DFT results

crystal & space group & theory & bulk modulus [GPa] \\
\hline
Y6CN2 & C2/m & r²SCAN & 78 \\